Crystal & Space group & Case & Theory & Bulk elastic modulus [GPa] \\
\hline
Si$_{2}$GeSn & No. 42 & -1% uniaxial strain along [010] & GGA-PBEsol & 65 \\
rock-salt scandium bismuthide & - & - & GGA-PBEsol & 65 \\